DFT results

* Mg₂FeRh₄Sn (space group P4/mmm, No. 123): DFT-r2SCAN real permittivity ε′ at 633 nm 3.7, imaginary part of the dielectric constant at a wavelength of 633 nm 23
* Zr₃NiS (space group Pnma, No. 62): DFT-r2SCAN real permittivity ε′ at 633 nm 0.52, imaginary part of the dielectric constant at a wavelength of 633 nm 21